Compound & Case & Functional & Remark & Result \\
\hline
CH$_2$/c-TaN(100), clean surface, distorted & coverage 0.65 per nm², intact & vdW-DF2 & the thin slab distorts; the surface is metastable, as it has a lower form & shortest C-Ta bond length between adsorbate and surface 2.25 Å \\
cyclic CH$_2$CH$_2$CHCHCH adsorbed on Si-terminated TaSi$_2$(10$\bar{1}$2) & - & rev-vdW-DF2 & - & minimum adsorbate–surface C–Ta distance 2.24 Å; minimum adsorbate–surface C–Si distance 1.91 Å; maximum C-C bond length within the adsorbate 1.57 Å \\
HCHO adspecies on the Al termination of Al$_3$Ta(110) & - & rev-vdW-DF2 & - & minimum adsorbate–surface C–Ta distance 2.36 Å; minimum adsorbate–surface C–Al distance 2.52 Å; minimum adsorbate–surface O–Al distance 1.87 Å; C–H bond length in the adsorbate 1.10 Å; C–O bond length in the adsorbate 1.54 Å \\